DFT results

We ran GGA-PBEsol on the band of the skeletal bend at O bonded to C and Ru (mixed with the skeletal bend at Ru bonded to four O; one mode per cell) at the reacting site after the step O-Ru(C5H5)* + HCOOH → O-Ru(O2CH)* + CpH (earlier: RuCp2 binds at O-H and loses Cp as CpH) on alpha-cristobalite SiO₂ (101) surface carrying 4.9 × 10¹⁴ single silanols/cm² (1.6 nm² cell) (remark: such values missed their lab check in r2SCAN+rVV10; the product may have lower forms) and found that its harmonic wavenumber is 773 cm-1.